First-principles data

GGA-PBEsol gives a single Fe adatom on Hf(0001) (remark: functionals disagree on its spin) a shortest interatomic distance to Hf at the top of the lowest hopping barrier of 2.41 Å, a transition-state height above the clean surface's topmost atom, for the lowest-barrier hop of 1.65 Å and an adatom local spin magnetic moment, magnitude, by Hirshfeld analysis at the saddle of the minimum-barrier hop of 1.10 Bohr magnetons.